DFT results

Ga3As2Sb in P3m1, #156 / HSE06 (remark: doubtful: it includes the strain energy of another functional's geometry) / formation energy: -0.36 eV/atom
ScSi in Pnma, #62 / rev-vdW-DF2 (remark: doubtful: it includes the strain energy of another functional's geometry) / formation energy: -0.84 eV/atom
Ti4TaV3Mn2 in Amm2 / BLYP (remark: doubtful: it includes the strain energy of another functional's geometry) / formation energy: -0.04 eV/atom
Mg2Au3Zn3 in Amm2 / HSE06 (remark: doubtful: it includes the strain energy of another functional's geometry) / formation energy: -0.31 eV/atom
Ta2PdSi2 in Immm, #71 / r²SCAN+SOC / formation energy: -0.59 eV/atom
ScAlGe in I4/mmm, #139 / r²SCAN+rVV10 (remark: doubtful: it includes the strain energy of another functional's geometry) / formation energy: -0.65 eV/atom
Mg8Ni3Rh in C2/m, #12 / GGA-PBEsol / formation energy: -0.16 eV/atom
HfTaSi2C4 in P3m1, #156 / RPA@r²SCAN / formation energy: -0.08 eV/atom
MgZn3Te4 in P-4m2 / PET-OMAD-S (machine-learned potential) / formation energy: -0.50 eV/atom
K2CoF2Br2 in C2/m, #12 / r²SCAN / formation energy: -2.13 eV/atom
HfPtS2Se2 in C2/m, #12 / rVV10 / formation energy: -0.83 eV/atom
Sn3SiGe4 in Amm2, #38 / HSE06 / formation energy: 0.10 eV/atom
AgCuSn in P-6m2, #187 / GGA-PBEsol / formation energy: 0.14 eV/atom
Zn2Hg2STe3 in R3m, #160 / GGA-PBEsol / formation energy: -0.28 eV/atom
NaLi2AlF6 in R-3 / WC / formation energy: -3.15 eV/atom
KRbPdH2 in Cmcm, #63 / r²SCAN+D3(BJ) / formation energy: -0.30 eV/atom